Relaxed structures from a DFT study of interstitial O near the interface of amorphous Al2O3 on amorphous SiO2

They can include metastable forms and reference structures, such as a clean host or a free molecule. Learned potentials proposed many of the starting structures, and made any amorphous part.

A periodic cell (Al52O149Si35), relaxed in r2SCAN:
236
Lattice="11 0 0 0 11 0 0 0 24.3453" pbc="T T T"
Al 2.41 8.425 0.026
Al 5.376 0.998 0.119
Al 2.511 2.902 0.112
O 2.903 6.348 0.192
Si 7.153 7.41 0.235
O 1.055 1.948 0.349
O 4.215 8.711 0.338
Si 8.918 5.149 0.4
O 4.082 2.142 0.478
Al 6.018 4.806 0.566
O 2.406 10.312 0.556
Al 0.895 0.211 0.749
Al 10.531 2.805 0.839
O 7.671 4.336 1.121
O 9.455 1.533 1.173
O 6.097 6.532 1.169
Al 9.883 7.753 1.224
O 8.127 8.311 1.221
O 9.546 6.037 1.643
Al 3.852 10.024 1.58
O 5.165 0.193 1.726
O 2.657 3.69 1.737
O 1.922 8.025 1.69
Al 2.416 6.339 1.928
O 5.455 4.079 2.047
Al 4.184 2.927 2.152
O 10.928 3.535 2.397
O 0.635 10.859 2.499
Al 8.522 1.26 2.563
O 10.579 8.495 2.595
Al 7.451 9.085 2.807
O 7.515 10.827 2.782
O 1.189 5.547 2.885
Al 5.463 6.78 2.909
O 5.841 8.464 2.913
Al 1.294 9.191 2.889
Al 7.148 4.089 2.978
Al 10.326 5.141 2.979
O 7.099 2.258 3.1
O 3.075 9.919 3.143
Al 1.543 3.713 3.154
O 3.715 6.448 3.193
Al 5.947 0.848 3.262
O 4.42 1.975 3.614
O 8.768 4.379 3.681
Al 0.333 0.882 3.907
O 1.654 2.027 3.877
O 6.371 5.57 3.902
O 9.608 1.343 3.965
O 8.457 8.371 4.042
O 10.206 6.232 4.343
Al 10.261 7.964 4.327
O 2.804 4.104 4.386
O 1.019 8.546 4.539
Al 3.856 10.322 4.651
O 5.556 10.826 4.693
Al 3.082 5.77 4.807
Al 3.147 2.356 4.954
Al 9.411 2.326 5.425
O 10.854 3.298 5.432
Al 9.164 5.133 5.353
O 0.254 10.904 5.445
O 3.563 8.808 5.502
O 2.989 0.553 5.577
Al 6.271 5.885 5.715
Al 7.947 8.181 5.733
O 4.434 5.796 5.902
O 6.18 7.717 5.864
O 8.043 6.351 6.032
Al 1.924 8.325 6.013
O 8.356 3.587 6.053
O 2.014 6.571 6.139
O 7.978 9.993 6.126
O 9.86 8.328 6.175
Al 6.477 10.943 6.268
Al 9.709 10.394 6.45
Al 1.598 0.185 6.571
O 3.463 2.982 6.621
Al 4.793 8.347 6.647
O 6.555 1.566 6.717
O 9.497 1.194 6.759
O 10.296 5.447 6.751
O 6.114 4.52 6.946
Al 10.964 3.891 7.053
Al 7.115 3.096 7.185
Al 4.373 4.443 7.275
O 5.548 9.819 7.251
O 1.704 9.562 7.357
Al 9.805 6.891 7.609
O 1.271 1.451 7.732
O 1.504 4.205 7.719
Al 1.849 5.913 7.852
O 3.78 7.909 8.066
O 10.155 10.451 8.204
Al 2.545 2.81 8.278
Al 10.508 1.302 8.354
O 10.089 3.085 8.394
O 3.497 5.561 8.427
O 0.463 6.976 8.445
O 8.759 8.121 8.522
O 8.712 5.697 8.778
O 4.359 3.314 8.857
O 7.347 3.315 8.988
O 3.905 9.079 8.955
Al 5.714 9.637 9.011
Al 2.187 9.519 9.098
Al 8.927 9.716 9.232
O 7.316 10.415 9.313
Al 8.968 4.044 9.373
Al 7.737 7.008 9.416
O 6.194 7.916 9.593
O 5.051 0.159 9.729
Al 5.781 3.617 9.84
O 1.891 2.807 9.971
O 2.349 10.968 10.03
O 10.803 1.067 10.203
Al 3.625 5.397 10.245
O 1.692 5.527 10.246
Al 0.608 6.923 10.231
O 5.498 5.264 10.421
O 1.765 8.296 10.358
Al 6.642 0.676 10.533
O 9.504 9.891 10.845
O 8.265 1.245 10.948
Al 1.543 1.332 10.867
O 9.784 4.16 10.924
O 5.891 2.415 11.145
O 7.708 6.726 11.147
O 3.942 6.973 11.103
Al 3.994 10.885 11.121
Si 9.625 0.438 11.224
Al 5.806 6.987 11.209
O 10.228 7.262 11.154
Al 1.431 4.014 11.308
Si 2.856 8.068 11.644
O 3.26 4.205 11.716
O 3.58 9.417 11.943
O 5.784 10.932 11.961
O 3.092 1.076 12.083
Si 8.989 7.082 12.149
O 0.895 2.408 12.24
O 7.566 4.004 12.24
Si 9.147 4.305 12.414
Si 6.407 2.989 12.623
O 10.153 0.64 12.741
O 0.851 4.979 12.668
O 1.953 7.409 12.787
O 5.961 7.798 12.774
O 9.219 5.775 13.064
O 8.526 8.277 13.124
O 5.276 3.902 13.343
Si 3.67 4.069 13.312
Si 10.738 2.027 13.356
O 9.68 3.214 13.448
Si 6.062 0.274 13.521
O 6.832 1.718 13.538
Si 1.608 6.026 13.597
Si 3.219 1.157 13.719
Si 7.034 8.436 13.792
O 3.078 2.739 14.048
O 3.047 5.362 14.068
O 6.853 10.035 14.142
O 4.627 0.544 14.212
O 2.095 0.251 14.433
O 0.657 6.473 14.799
O 0.113 1.761 14.895
O 7.016 7.731 15.248
Si 1.045 0.652 15.602
O 0.238 10.385 16.15
Si 10.958 6.554 16.23
O 9.784 5.455 16.451
O 10.305 8.018 16.471
O 1.839 1.318 16.816
Si 6.851 7.854 16.845
O 5.38 7.3 17.23
O 1.119 6.307 17.315
O 7.082 9.431 17.297
Si 10.672 9.369 17.273
O 8.132 1.208 17.6
O 7.782 6.746 17.57
O 1.701 3.755 17.664
Si 8.827 5.539 17.766
O 3.186 8.33 17.911
O 8.18 4.035 17.964
Si 1.868 2.23 18.127
O 9.433 10.015 18.06
Si 7.945 10.608 18.072
Si 1.85 5.245 18.263
O 3.408 5.695 18.276
Si 4.203 7.12 18.286
O 0.704 9.018 18.45
Si 7.998 2.538 18.593
O 3.297 2.02 18.863
O 9.742 6.078 19
Si 2.2 9.006 18.991
O 0.744 1.715 19.203
O 6.513 2.307 19.238
O 2.639 10.517 19.252
O 7.268 10.781 19.547
O 1.106 5.215 19.713
O 4.716 7.278 19.833
Si 3.329 0.795 19.927
O 9.049 2.438 19.851
O 4.83 0.424 20.25
Si 6.332 0.969 20.158
Si 10.669 5.736 20.285
O 2.333 8.118 20.341
Si 0.794 1.395 20.811
O 9.717 4.708 21.084
Si 3.667 7.529 21.053
O 2.378 1.222 21.194
Si 9.584 3.136 21.229
O 10.964 0.106 21.297
O 0.008 6.832 21.386
O 0.081 2.617 21.582
O 6.647 1.355 21.664
O 3.38 6.203 21.913
O 4.313 8.639 22.034
O 9.923 8.961 22.139
O 8.584 2.833 22.457
Si 0.033 7.868 22.61
Si 10.108 10.501 22.551
O 8.676 0.215 22.743
Si 7.73 1.513 22.834
O 1.54 8.37 22.906
O 2.503 4.073 23.23
Si 3.443 5.369 23.294
Si 5.081 9.147 23.329
O 5.171 10.718 23.353
O 6.487 8.35 23.489
O 4.976 4.911 23.585
O 8.027 6.225 23.862
O 10.838 10.498 23.976
O 10.535 7.342 24.056
O 6.898 1.743 24.195
O 10.037 4.177 24.215

A periodic cell (Al52O149Si35), relaxed in r2SCAN:
236
Lattice="11 0 0 0 11 0 0 0 24.3453" pbc="T T T"
Al 2.362 8.482 0.023
Al 5.365 1.038 0.101
Al 2.475 2.915 0.087
O 2.87 6.37 0.192
Si 7.104 7.464 0.248
O 1.002 1.977 0.318
O 4.162 8.778 0.314
Si 8.867 5.204 0.416
O 4.068 2.187 0.455
Al 5.966 4.863 0.578
O 2.336 10.358 0.56
Al 0.805 0.244 0.738
Al 10.48 2.839 0.818
O 7.617 4.386 1.124
O 9.446 1.532 1.172
O 6.042 6.587 1.173
Al 9.831 7.797 1.234
O 8.075 8.354 1.244
Al 3.789 10.08 1.572
O 5.125 0.219 1.698
O 2.606 3.703 1.706
O 9.49 6.086 1.661
O 1.848 8.052 1.668
Al 2.36 6.371 1.911
Al 4.143 2.972 2.135
O 5.4 4.144 2.062
O 10.866 3.56 2.386
O 0.578 10.872 2.489
Al 8.488 1.285 2.557
O 10.499 8.537 2.618
Al 7.399 9.108 2.848
O 7.478 10.853 2.781
O 1.142 5.563 2.864
Al 5.408 6.804 2.919
Al 1.232 9.21 2.875
Al 7.103 4.134 2.989
Al 10.287 5.175 2.975
O 5.789 8.484 2.968
O 7.061 2.296 3.064
Al 1.489 3.714 3.119
O 3.04 9.9 3.146
Al 5.901 0.886 3.228
O 3.655 6.476 3.179
O 4.382 2.002 3.58
O 8.725 4.426 3.681
O 1.621 2.017 3.819
Al 0.291 0.889 3.905
O 6.33 5.628 3.928
O 9.57 1.366 3.965
O 8.369 8.357 4.09
O 2.738 4.101 4.345
Al 10.188 7.99 4.347
O 10.188 6.255 4.354
O 0.979 8.546 4.512
O 5.521 10.839 4.635
Al 3.84 10.289 4.652
Al 3.026 5.761 4.77
Al 3.095 2.349 4.91
Al 9.121 5.186 5.348
Al 9.415 2.316 5.449
O 0.219 10.895 5.437
O 2.949 0.534 5.547
O 10.894 3.228 5.468
O 3.553 8.803 5.59
O 4.383 5.701 5.834
Al 6.197 5.935 5.764
Al 7.886 8.198 5.814
O 7.986 6.368 6.029
Al 1.87 8.323 5.969
O 8.409 3.632 6.057
O 1.98 6.58 6.133
O 7.956 10.025 6.088
Al 6.504 0.037 6.154
O 6.096 7.729 6.175
O 9.824 8.352 6.186
O 6.56 1.684 6.487
Al 9.683 10.368 6.462
Al 1.572 0.144 6.559
O 3.407 2.979 6.57
O 9.47 1.175 6.776
O 10.27 5.448 6.762
Al 4.729 8.561 6.867
O 6.084 4.55 6.985
Al 7.126 3.147 7.11
Al 10.932 3.88 7.065
Al 4.314 4.462 7.225
O 5.572 10.057 7.219
O 1.682 9.512 7.342
O 1.255 1.406 7.724
O 1.488 4.202 7.729
Al 9.75 6.843 7.693
Al 1.794 5.908 7.826
Al 2.491 2.762 8.222
O 10.12 10.412 8.213
Al 10.493 1.252 8.36
O 10.095 3.048 8.414
O 3.49 5.73 8.367
O 0.433 6.951 8.495
O 8.669 8.063 8.517
O 3.997 8.76 8.481
O 4.243 3.292 8.783
O 7.36 3.187 8.917
O 8.708 5.665 8.856
Al 2.451 9.398 8.997
Al 5.738 9.703 8.951
Al 8.917 9.646 9.258
O 7.365 10.468 9.273
Al 8.963 3.99 9.399
Al 7.645 6.942 9.514
O 5.104 0.171 9.743
Al 5.743 3.314 9.663
O 6.193 8.11 9.673
O 1.91 2.745 9.943
O 5.431 5.017 9.99
O 2.47 10.856 9.98
O 10.871 0.989 10.202
Al 3.618 5.407 10.192
O 1.747 5.493 10.241
Al 0.707 6.928 10.263
O 1.997 8.191 10.298
Al 6.745 0.618 10.556
O 6.495 5.778 10.611
Al 1.611 1.247 10.819
O 8.343 1.259 10.947
O 9.89 4.173 10.897
O 9.493 9.87 10.877
O 5.931 2.351 11.115
Al 4.068 10.834 11.111
Si 9.68 0.414 11.236
O 4.152 6.861 11.174
O 7.969 7.36 11.192
Al 1.465 3.962 11.288
Al 5.974 7.414 11.361
O 10.535 7.377 11.387
Si 3.017 7.966 11.623
O 3.314 4.172 11.661
O 3.816 9.294 11.843
O 5.913 10.88 11.985
O 3.13 0.979 12.065
O 0.97 2.369 12.211
O 7.682 3.932 12.157
Si 9.195 7.282 12.254
Si 9.231 4.348 12.378
Si 6.479 2.996 12.564
O 0.922 4.96 12.657
O 10.193 0.655 12.753
O 2.103 7.375 12.79
O 9.203 5.831 12.985
O 6.144 7.982 12.983
O 5.362 3.959 13.231
Si 3.749 4.051 13.249
Si 10.804 2.049 13.336
O 9.788 3.275 13.429
O 8.785 8.351 13.403
Si 6.16 0.28 13.541
O 6.853 1.759 13.533
Si 1.686 5.996 13.593
Si 3.289 1.107 13.7
O 3.213 2.698 13.985
Si 7.266 8.557 13.983
O 3.117 5.31 14.05
O 4.688 0.468 14.187
O 7.049 10.165 14.261
O 2.145 0.227 14.412
O 0.738 6.45 14.803
O 0.206 1.805 14.872
O 7.165 7.827 15.413
Si 1.101 0.664 15.576
O 0.226 10.447 16.129
Si 0.026 6.55 16.237
O 9.801 5.506 16.456
O 10.425 8.034 16.479
O 1.95 1.299 16.773
Si 6.897 7.862 16.993
O 1.151 6.237 17.342
O 5.436 7.22 17.277
Si 10.715 9.412 17.262
O 7.043 9.432 17.489
O 8.171 1.201 17.634
O 1.639 3.68 17.722
O 7.849 6.769 17.713
Si 8.887 5.541 17.804
O 3.159 8.157 17.843
O 8.241 4.033 17.956
Si 1.881 2.148 18.125
O 9.446 9.988 18.058
Si 7.975 10.62 18.16
Si 1.87 5.171 18.297
O 3.447 5.568 18.278
Si 4.218 7.008 18.284
O 0.779 9.148 18.432
Si 8.044 2.549 18.602
O 3.286 2.007 18.921
Si 2.285 8.98 18.912
O 9.82 6.004 19.049
O 0.751 1.491 19.117
O 2.944 10.428 19.062
O 6.548 2.35 19.227
O 7.35 10.859 19.652
O 1.174 5.186 19.77
O 4.691 7.235 19.834
Si 3.39 0.716 19.899
O 9.088 2.441 19.866
Si 6.384 1.055 20.208
O 4.891 0.502 20.339
Si 10.727 5.674 20.348
O 2.339 8.165 20.314
Si 0.782 1.258 20.742
Si 3.651 7.551 21.045
O 2.334 0.935 21.133
Si 9.706 3.066 21.241
O 9.774 4.652 21.164
O 10.775 0.134 21.291
O 0.256 2.615 21.43
O 0.049 6.783 21.44
O 6.709 1.546 21.683
O 3.341 6.244 21.922
O 4.314 8.673 22.002
O 9.898 8.908 22.117
O 8.866 2.606 22.541
Si 0.028 7.857 22.625
Si 9.997 10.448 22.553
O 8.507 0.031 22.789
Si 7.77 1.464 22.881
O 1.522 8.408 22.892
O 2.476 4.096 23.213
Si 3.408 5.397 23.293
Si 5.046 9.203 23.31
O 5.149 10.775 23.314
O 6.447 8.404 23.501
O 4.944 4.946 23.581
O 7.989 6.286 23.875
O 10.77 10.502 23.955
O 10.531 7.375 24.088
O 6.916 1.75 24.221
O 9.985 4.235 24.228

A periodic cell (Al52O149Si35, charge -2), relaxed in r2SCAN:
236
Lattice="11 0 0 0 11 0 0 0 24.3453" pbc="T T T"
Al 2.526 2.891 0.094
Al 2.352 8.768 0.053
Al 5.338 0.988 0.171
O 2.912 6.185 0.221
Si 7.165 7.483 0.174
O 1.02 1.992 0.299
O 4.18 8.701 0.262
Si 8.909 5.228 0.423
O 4.122 2.209 0.51
Al 5.987 4.865 0.555
O 2.513 10.448 0.622
Al 0.965 0.273 0.781
Al 10.511 2.87 0.826
O 9.408 1.606 1.133
O 7.641 4.413 1.101
O 6.1 6.611 1.091
O 8.093 8.408 1.181
Al 9.856 7.82 1.287
O 1.864 8.119 1.633
O 2.584 3.679 1.684
O 9.493 6.107 1.685
O 5.186 0.188 1.754
Al 4.17 9.75 1.824
Al 2.347 6.419 1.854
O 5.407 4.218 2.058
Al 4.139 3.055 2.195
O 10.879 3.6 2.385
Al 8.472 1.395 2.545
O 0.668 10.94 2.506
O 5.627 8.649 2.628
O 10.518 8.627 2.63
Al 7.345 9.214 2.748
O 1.153 5.596 2.829
Al 5.412 6.861 2.794
O 7.496 10.943 2.792
Al 7.118 4.228 3.003
Al 10.301 5.216 3.034
O 3.696 6.536 3.039
Al 1.303 9.251 2.958
O 7.045 2.378 3.081
Al 1.515 3.779 3.121
O 3.107 9.841 3.226
Al 5.895 0.937 3.291
O 4.421 2.034 3.588
O 8.741 4.452 3.718
O 6.385 5.791 3.829
Al 0.282 0.991 3.87
O 9.586 1.55 3.912
O 1.588 2.144 3.924
O 8.199 8.412 3.994
O 2.925 4.114 4.204
O 10.152 6.38 4.336
Al 10.215 8.123 4.365
Al 3.077 5.817 4.649
O 0.972 8.692 4.595
O 5.487 10.846 4.678
Al 3.791 10.282 4.789
Al 3.172 2.431 4.925
O 0.181 0.1 5.388
Al 9.391 2.578 5.36
O 10.795 3.634 5.418
Al 9.154 5.333 5.416
O 2.992 0.677 5.532
O 4.468 5.742 5.673
Al 6.232 6.075 5.733
O 1.924 6.504 5.678
O 3.518 8.812 5.725
Al 7.878 8.345 5.767
O 7.965 6.514 5.938
O 9.732 8.707 5.996
O 8.335 3.783 6.099
Al 1.789 8.19 6.146
O 7.848 10.186 6.108
Al 6.378 0.12 6.266
O 6.077 7.847 6.252
Al 9.621 10.546 6.341
Al 1.551 0.338 6.48
O 6.429 1.79 6.54
O 3.518 3.097 6.642
O 9.44 1.393 6.659
O 10.242 5.684 6.861
O 6.111 4.723 7.017
Al 4.661 8.583 7.008
Al 7.046 3.253 7.146
Al 0.009 4.135 7.074
Al 4.349 4.69 7.164
O 1.718 9.845 7.246
O 5.469 10.127 7.361
O 1.196 1.665 7.589
O 1.585 4.38 7.741
O 1.582 7.668 7.918
O 10.009 10.613 8.115
Al 10.441 1.435 8.217
Al 2.498 2.902 8.162
O 3.723 6.017 8.238
Al 9.809 6.621 8.221
O 10.101 3.243 8.392
Al 1.855 6.006 8.397
O 8.835 8.065 8.678
O 3.973 8.823 8.692
Al 2.191 9.117 8.825
O 8.442 5.63 8.886
O 7.281 3.219 8.968
O 4.343 3.742 9.026
Al 5.636 9.658 9.103
Al 8.915 9.76 9.181
O 0.108 6.18 9.279
O 7.283 10.413 9.294
Al 8.864 3.984 9.424
Al 7.642 7.041 9.535
O 6.181 7.981 9.785
O 2.082 2.649 9.882
Al 4.033 5.478 9.941
O 2.174 10.667 9.89
O 5.051 0.11 10.027
Al 5.853 3.596 9.969
O 10.805 1.163 10.074
O 2.218 5.358 10.128
O 5.817 5.308 10.472
Al 6.748 0.588 10.619
O 1.887 7.986 10.588
Al 1.488 1.214 10.692
O 8.324 1.401 10.761
O 9.513 9.996 10.786
Al 0.697 6.61 10.863
Al 3.633 10.66 10.897
O 9.468 4.189 11.031
Si 9.635 0.549 11.1
Al 1.838 3.92 11.191
O 4.139 6.811 11.24
O 5.943 2.405 11.333
O 7.84 6.916 11.286
Al 5.94 7.017 11.425
O 10.425 7.489 11.633
Si 3.048 7.912 11.745
O 3.434 3.91 11.912
O 3.804 9.287 11.895
O 2.829 0.808 11.992
O 0.95 2.543 12.099
O 6.602 10.617 12.05
O 1.029 5.334 12.247
Si 9.064 7.205 12.37
O 10.184 0.79 12.609
Si 9.041 4.351 12.565
O 7.484 3.997 12.714
Si 6.378 2.878 12.881
O 2.366 7.376 13.126
O 6.021 7.668 13.056
Si 10.846 2.127 13.242
O 9.194 5.817 13.202
O 8.558 8.344 13.392
Si 6.25 0.078 13.518
O 9.867 3.351 13.518
Si 3.639 3.754 13.49
Si 3.186 0.836 13.598
Si 1.699 5.978 13.612
O 6.865 1.586 13.731
O 5.229 3.664 13.72
O 4.661 0.282 13.791
O 3.044 2.365 14.098
Si 7.068 8.372 14.052
O 2.829 4.968 14.219
O 6.753 9.916 14.513
O 2.157 10.928 14.457
O 0.313 1.715 14.73
O 0.594 6.282 14.736
Si 1.09 0.546 15.512
O 7.148 7.588 15.469
O 0.106 10.419 16.098
Si 10.979 6.448 16.21
O 9.737 5.447 16.503
O 10.45 7.957 16.464
O 1.89 1.186 16.751
Si 6.863 7.74 17.033
Si 10.692 9.352 17.236
O 1.136 6.112 17.279
O 5.393 7.118 17.306
O 7.015 9.322 17.498
O 8.176 1.108 17.672
O 1.596 3.576 17.74
O 7.797 6.679 17.825
O 3.105 8.05 17.841
Si 8.868 5.479 17.877
O 8.256 3.955 18.029
Si 1.852 2.034 18.102
O 9.414 9.864 18.063
Si 7.949 10.513 18.165
Si 1.837 5.077 18.284
O 3.415 5.468 18.278
Si 4.171 6.915 18.303
O 0.79 9.154 18.391
Si 8.063 2.457 18.647
O 3.273 1.905 18.876
Si 2.276 8.921 18.907
O 0.743 1.384 19.12
O 9.825 5.981 19.091
O 3.011 10.333 19.061
O 6.57 2.264 19.275
O 7.318 10.743 19.654
O 1.16 5.147 19.763
O 4.638 7.171 19.842
Si 3.403 0.644 19.892
O 9.111 2.349 19.901
Si 6.408 0.964 20.251
O 2.299 8.12 20.316
O 4.892 0.484 20.383
Si 10.733 5.634 20.391
Si 0.789 1.203 20.751
O 2.342 0.862 21.117
Si 3.619 7.524 21.07
O 9.77 4.59 21.166
O 10.781 0.106 21.338
Si 9.723 3.003 21.272
O 0.287 2.582 21.411
O 0.07 6.718 21.509
O 6.809 1.404 21.711
O 3.333 6.22 21.943
O 4.317 8.687 21.949
O 9.972 8.881 22.183
O 8.898 2.545 22.574
Si 10.079 10.416 22.646
Si 0.092 7.816 22.689
O 1.588 8.385 22.916
O 8.591 10.979 22.935
Si 7.814 1.396 22.965
O 2.587 3.983 23.134
Si 3.456 5.327 23.294
Si 5.054 9.18 23.279
O 5.173 10.75 23.329
O 6.472 8.391 23.415
O 5.026 4.928 23.51
O 8.08 6.315 23.835
O 10.928 10.484 24.001
O 6.898 1.704 24.245
O 10.022 4.263 24.214
O 10.597 7.374 24.155

A periodic cell (Al52O149Si35), relaxed in r2SCAN:
236
Lattice="11 0 0 0 11 0 0 0 24.3453" pbc="T T T"
Al 2.384 8.401 0.025
Al 5.33 0.991 0.136
Al 2.492 2.912 0.135
O 2.874 6.339 0.183
Si 7.131 7.412 0.234
O 4.193 8.691 0.342
O 1.046 1.948 0.363
Si 8.906 5.154 0.402
O 4.058 2.155 0.51
Al 6.008 4.808 0.572
O 2.39 10.285 0.582
Al 0.889 0.208 0.746
Al 10.518 2.809 0.836
O 7.659 4.343 1.128
O 9.427 1.549 1.158
O 6.071 6.538 1.163
Al 9.85 7.76 1.221
O 8.092 8.31 1.232
O 9.539 6.04 1.644
Al 3.839 9.986 1.608
O 5.129 0.179 1.735
O 1.866 7.993 1.68
O 2.634 3.721 1.755
Al 2.384 6.308 1.921
O 5.44 4.108 2.066
Al 4.165 2.96 2.173
O 10.918 3.539 2.393
O 0.626 10.858 2.492
Al 8.506 1.27 2.553
O 10.517 8.532 2.588
Al 7.407 9.096 2.813
O 7.494 10.838 2.763
O 1.183 5.539 2.942
Al 5.435 6.776 2.9
O 5.792 8.469 2.925
Al 1.259 9.183 2.865
Al 7.135 4.109 2.989
Al 10.318 5.144 2.983
O 7.087 2.272 3.097
Al 5.926 0.865 3.246
Al 1.514 3.688 3.191
O 3.689 6.433 3.168
O 3.065 9.86 3.175
O 4.42 1.995 3.618
O 8.762 4.377 3.682
Al 0.328 0.874 3.902
O 9.607 1.358 3.948
O 1.664 1.996 3.878
O 6.375 5.617 3.912
O 8.38 8.383 4.069
O 10.163 6.269 4.314
Al 10.195 7.996 4.318
O 2.77 4.071 4.42
O 0.98 8.541 4.502
Al 3.871 10.277 4.676
O 5.553 10.834 4.665
Al 3.035 5.757 4.771
Al 3.166 2.338 4.974
Al 9.134 5.193 5.338
Al 9.416 2.384 5.384
O 10.881 3.334 5.384
O 0.257 10.895 5.432
O 3.004 0.532 5.585
O 3.565 8.795 5.606
Al 6.231 5.942 5.744
O 4.417 5.709 5.806
Al 7.89 8.221 5.784
O 8.01 6.394 6.005
Al 1.876 8.323 5.956
O 8.386 3.652 6.053
O 2.002 6.586 6.117
O 6.108 7.731 6.133
O 7.984 10.049 6.083
Al 6.512 0.037 6.207
O 9.841 8.352 6.163
Al 9.703 10.434 6.415
Al 1.602 0.15 6.567
O 6.566 1.674 6.601
O 9.508 1.244 6.714
O 3.549 2.963 6.663
O 10.305 5.487 6.714
Al 4.734 8.514 6.882
Al 10.995 3.937 7.003
O 6.116 4.603 7.012
Al 7.126 3.174 7.151
O 5.616 9.985 7.232
Al 4.355 4.554 7.253
O 1.693 9.513 7.329
O 1.57 4.248 7.64
Al 9.825 6.919 7.596
O 1.28 1.466 7.671
Al 1.854 5.955 7.848
Al 2.53 2.821 8.21
O 10.144 10.485 8.155
Al 10.521 1.322 8.305
O 3.566 5.886 8.322
O 10.147 3.119 8.358
O 0.472 6.995 8.435
O 8.773 8.119 8.504
O 4.007 8.755 8.515
O 8.744 5.696 8.761
O 7.378 3.307 8.952
O 4.269 3.619 8.954
Al 2.432 9.385 8.988
Al 5.745 9.613 8.971
Al 8.964 9.713 9.203
Al 9.006 4.044 9.35
O 7.355 10.394 9.289
Al 7.767 6.999 9.412
O 5.102 0.151 9.642
O 6.241 7.925 9.613
Al 5.84 3.658 9.821
O 1.909 2.781 9.883
O 2.444 10.879 9.91
O 10.861 1.042 10.142
Al 3.724 5.356 10.116
O 1.751 5.483 10.127
Al 0.675 6.909 10.217
O 1.889 8.238 10.297
O 5.621 5.296 10.394
Al 6.705 0.664 10.472
Al 1.614 1.277 10.737
O 9.549 9.878 10.812
O 8.327 1.248 10.87
O 9.81 4.134 10.904
Al 4.058 10.856 11.005
O 5.956 2.424 11.095
O 7.782 6.731 11.145
O 4.005 6.899 11.099
Si 9.678 0.429 11.171
Al 1.504 3.989 11.238
Al 5.863 6.976 11.212
O 10.315 7.257 11.173
Si 2.94 8.021 11.605
O 3.313 4.193 11.654
O 3.265 1.188 11.836
O 3.7 9.374 11.814
O 5.852 10.905 11.886
Si 9.059 7.065 12.149
O 0.99 2.361 12.155
O 7.648 3.949 12.304
Si 9.231 4.269 12.419
Si 6.447 2.963 12.601
O 0.913 4.994 12.577
O 10.18 0.634 12.689
O 2.022 7.414 12.772
O 6.005 7.753 12.788
O 9.289 5.747 13.053
O 8.575 8.243 13.144
Si 3.702 4.056 13.249
Si 10.862 1.97 13.298
O 5.308 3.884 13.299
O 9.845 3.197 13.436
Si 6.069 0.223 13.46
Si 3.281 1.166 13.47
O 6.819 1.675 13.514
O 2.01 0.128 13.622
Si 1.641 6.021 13.557
Si 7.075 8.4 13.797
O 3.108 2.695 13.952
O 3.065 5.324 14.035
O 4.592 0.479 14.097
O 6.851 10.001 14.119
O 0.266 1.657 14.823
O 0.675 6.451 14.767
O 1.906 10.553 14.955
O 7.047 7.709 15.26
Si 0.871 0.543 15.801
Si 10.967 6.555 16.202
O 9.793 5.45 16.425
O 10.328 8.028 16.47
O 10.805 10.586 16.501
O 1.755 1.289 16.899
Si 6.837 7.793 16.852
O 5.356 7.248 17.212
O 1.116 6.305 17.299
O 7.034 9.367 17.337
Si 10.536 9.304 17.447
O 7.749 6.65 17.558
O 8.205 1.06 17.727
O 1.672 3.757 17.675
Si 8.832 5.47 17.743
O 8.245 3.932 17.944
O 3.197 8.346 17.936
Si 1.814 2.243 18.179
Si 7.89 10.479 18.21
Si 1.829 5.25 18.267
O 3.386 5.695 18.293
Si 4.194 7.112 18.291
O 9.291 9.707 18.38
O 0.7 8.974 18.491
Si 8.025 2.455 18.63
O 3.242 2.029 18.913
O 9.726 6.031 18.983
Si 2.197 8.999 19.019
O 6.511 2.253 19.22
O 0.687 1.771 19.267
O 2.593 10.52 19.296
O 7.14 10.707 19.634
O 1.09 5.227 19.72
O 4.726 7.263 19.834
O 9.018 2.412 19.934
Si 3.267 0.805 19.978
Si 6.274 0.965 20.2
O 4.763 0.46 20.326
Si 10.646 5.735 20.285
O 2.339 8.097 20.356
Si 0.738 1.412 20.864
O 9.706 4.712 21.104
Si 3.678 7.51 21.054
O 2.319 1.227 21.245
O 10.909 0.107 21.299
Si 9.545 3.147 21.294
O 10.962 6.861 21.365
O 6.611 1.4 21.688
O 0.029 2.609 21.677
O 3.383 6.184 21.911
O 4.305 8.626 22.04
O 9.873 8.972 22.162
O 8.526 2.875 22.513
Si 10.993 7.878 22.607
Si 10.063 10.513 22.565
O 8.639 0.243 22.76
Si 7.688 1.537 22.867
O 1.504 8.371 22.909
O 2.487 4.063 23.234
Si 3.43 5.356 23.295
Si 5.058 9.145 23.337
O 5.132 10.717 23.361
O 6.472 8.361 23.492
O 4.959 4.896 23.596
O 8.007 6.227 23.865
O 10.816 10.515 23.977
O 10.498 7.34 24.052
O 6.852 1.743 24.229
O 10.033 4.189 24.218
